Calculations on the (100) surface of MgCd2S2Se (Imm2) (6.2 Å film) with hybrid DFT (HSE06) yield a surface energy of 0.46 J/m².

With hybrid DFT (HSE06), we obtain for the (001) facet of monoclinic HgPb2S3 (C2/m) (12.0 Å film) a surface energy of 0.11 J/m².

Calculations on the (110) facet of cubic PdRhScMg (F-43m) (11.2 Å film) with DFT (r2SCAN) yield a surface energy of 1.47 J/m².

With PET-MAD-S 1.6 (machine-learned potential), we obtain for the (110) facet of monoclinic Ga2Au3Y (C2/m) (8.5 Å film) a surface energy of 1.20 J/m².

With DFT (r2SCAN), we obtain for the (100) facet of tetragonal Al2Hf3 (P42/mnm) (3.7 Å film) a surface energy of 2.16 J/m².

With r²SCAN+SOC, we obtain for the (100) facet of tetragonal SnPd2La2 (P4/mbm) (11.7 Å film) (remark: doubtful: it includes the strain energy of another functional's geometry) a surface energy of 1.18 J/m².

Calculations on the (110) facet of orthorhombic Zn2Lu (Imma) (7.3 Å film) with DFT (PBEsol) yield a surface energy of 1.58 J/m².

With DFT (PBEsol), we obtain for the (100) facet of tetragonal In4Ag (I4/m) (6.9 Å film) a surface energy of 0.45 J/m².

With hybrid DFT (HSE06), we obtain for the (110) facet of orthorhombic MoW2Nb2 (Fmm2) (6.5 Å film) (remark: doubtful: it includes the strain energy of another functional's geometry) a surface energy of 3.43 J/m².

Calculations on the (110) facet of tetragonal Zr3HfN4 (P4/mmm) (11.4 Å film) with mBEEF (remark: doubtful: it includes the strain energy of another functional's geometry) yield a surface energy of 1.31 J/m².

Calculations on the (110) surface of Ir4Rh5Ni (P4/mmm) (5.7 Å film) with DFT (PBEsol) yield a surface energy of 3.01 J/m².

With r²SCAN+D3(BJ)-ATM, we obtain for the (11-20) surface of Na2TiTeO6 (R-3) (10.8 Å film) a surface energy of 1.34 J/m².

With MACE-MPA-0 (machine-learned potential), we obtain for the (001) surface of PbCdOCl2 (P21/c) (8.9 Å film) a surface energy of 0.40 J/m².

With DFT (r2SCAN), we obtain for the (100) facet of tetragonal GaRh2CaGe (P4/nmm) (4.1 Å film) a surface energy of 1.31 J/m².

With r²SCAN+SOC, we obtain for the (010) surface of CsHg2GaSe4 (I222) (12.4 Å film) (remark: doubtful: it includes the strain energy of another functional's geometry) a surface energy of 0.13 J/m².

With DFT (PBEsol), we obtain for the (100) facet of monoclinic CuFeZr3 (C2/m) (3.9 Å film) a surface energy of 1.92 J/m².

Calculations on the (11-20) facet of rhombohedral ZnHg2MgTe4 (R3m) (6.8 Å film) with r²SCAN+D4 (remark: doubtful: it includes the strain energy of another functional's geometry) yield a surface energy of 0.32 J/m².

Calculations on the (10-11) facet of rhombohedral Sn4Ir3 (R-3m) (3.6 Å film) with rev-vdW-DF2 (remark: doubtful: it includes the strain energy of another functional's geometry) yield a surface energy of 1.14 J/m².

With DFT (r2SCAN), we obtain for the (010) facet of monoclinic Sn2BaCs2S4 (C2/m) (4.1 Å film) a surface energy of 0.23 J/m².

With DFT (r2SCAN), we obtain for the (100) facet of tetragonal IrNbSr (P4/nmm) (11.3 Å film) a surface energy of 1.40 J/m².

With DFT (PBEsol), we obtain for the (100) facet of tetragonal Ru2SrBaO6 (I-42m) (5.6 Å film) (remark: doubtful) a surface energy of 1.04 J/m².

With r²SCAN+D3(BJ), we obtain for the (100) facet of tetragonal Zr4N3 (I4/mmm) (4.5 Å film) a surface energy of 1.87 J/m².

With hybrid DFT (HSE06), we obtain for the (100) facet of tetragonal Sn2Pb3S4Se (I4mm) (8.3 Å film) a surface energy of 0.14 J/m².

Calculations on the (001) facet of monoclinic ZnIrCa4 (C2/c) (11.0 Å film) with DFT (PBEsol) yield a surface energy of 0.81 J/m².